DFT results

At the CCSD(T)//PBE0-D3(BJ) level, the gas-phase reaction SiMe2(OMe)2 → SiHMe2(OMe) + HCHO (remark: not checked against measurements) shows a one-step activation enthalpy at 298 K of 307.3 kJ/mol. According to PBE0-D3(BJ)//ωB97X-D3(BJ), the formation of MoOF2 and CO2 from MoO2F2 and CO by gas-phase O-atom transfer (remark: the same calculation in ωB97M-V missed its lab check on activation energies) has a TS enthalpy relative to isolated reactants (triplet surface, T = 298 K) of 268.2 kJ/mol.